First-principles data

According to HSE06, an As vacancy with added S near the interface of Al2O3 on cation-terminated In0.5Ga0.5As(001) (2.0 Å into the In0.5Ga0.5As from interface 1, the upper cation-terminated (001) face of In0.5Ga0.5As against Al2O3) (remark: one site in one model; this method missed its lab check) has an isotropic In-115 hyperfine coupling of the atom with the most spin (charge state 0) of 7450.8 MHz.

According to HSE06, indium interstitial near the heterointerface of an amorphous HfO₂ film on amorphous InGaZn₄O₇ (6.0 Å into the amorphous HfO2 from interface 1, bonded to 6 O at charge +3, bonded to 1 Hf + 3 O at charge +1) (remark: one site in one model; this method missed its lab check) has an isotropic In-115 hyperfine coupling of the atom with the most spin (charge state +2) of 8390.8 MHz.